| Crystal | Symmetry | Method | Result |
|---|---|---|---|
| Ga$_{2}$CoZr$_{2}$ | C2/m, No. 12 | DFT-r2SCAN | occupation n_4p per Ga atom 2.5; mean energy of the filled gallium 4p states measured from the Fermi level -2.51 eV |
| AgLiCl$_{4}$ | C2/c, No. 15 | r2SCAN+rVV10 | occupation n_4d per Ag atom 9.3; VBM-referenced center of mass of the occupied Ag 4d partial DOS -3.93 eV; occupation n_3p per Cl atom 5.4; VBM-referenced center of mass of the occupied Cl 3p partial DOS -1.60 eV |
| In$_{4}$Ir$_{4}$Gd$_{16}$O | F$\bar{4}$3m, No. 216 | DFT-r2SCAN | occupation n_5s per In atom 1.1; mean energy of the filled indium 5s states measured from the Fermi level -5.71 eV; occupation n_5p per In atom 2.3; mean energy of the filled indium 5p states measured from the Fermi level -2.05 eV; occupation n_2p per O atom 4.9; mean energy of the filled oxygen 2p states measured from the Fermi level -5.52 eV |
| FeV$_{2}$Ge | Ama2, No. 40 | DFT-r2SCAN | occupation n_3d per V atom 4.0; mean energy of the filled vanadium 3d states measured from the Fermi level -1.98 eV; occupation n_3d per Fe atom 6.8; mean energy of the filled iron 3d states measured from the Fermi level -2.70 eV; occupation n_4s per Ge atom 1.4; mean energy of the filled germanium 4s states measured from the Fermi level -10.08 eV |
| C22H34Cu2I2O4S4 | C2/m | r2SCAN+rVV10 | occupation n_3d per Cu atom 9.8; VBM-referenced center of mass of the occupied Cu 3d partial DOS -1.37 eV; occupation n_1s per H atom 0.7; VBM-referenced center of mass of the occupied H 1s partial DOS -6.43 eV; occupation n_2p per C atom 2.8; VBM-referenced center of mass of the occupied C 2p partial DOS -6.35 eV |
| Pt$_{12}$Co$_{3}$V | P4/mmm, No. 123 | DFT-r2SCAN | occupation n_3d per V atom 3.7; mean energy of the filled vanadium 3d states measured from the Fermi level -2.29 eV; occupation n_3d per Co atom 7.5; mean energy of the filled cobalt 3d states measured from the Fermi level -2.81 eV; occupation n_5d per Pt atom 9.0; mean energy of the filled platinum 5d states measured from the Fermi level -3.69 eV |
| Ga$_{6}$Ni$_{4}$Y | P$\bar{6}$m2, No. 187 | DFT-r2SCAN | occupation n_4d per Y atom 2.1; mean energy of the filled yttrium 4d states measured from the Fermi level -2.75 eV; occupation n_3d per Ni atom 8.9; mean energy of the filled nickel 3d states measured from the Fermi level -2.09 eV; occupation n_4s per Ga atom 1.1; mean energy of the filled gallium 4s states measured from the Fermi level -6.84 eV |
| V$_{2}$Lu$_{2}$O$_{7}$ | P1, No. 1 | r2SCAN+U | occupation n_2p per O atom 4.9; VBM-referenced center of mass of the occupied O 2p partial DOS -4.69 eV |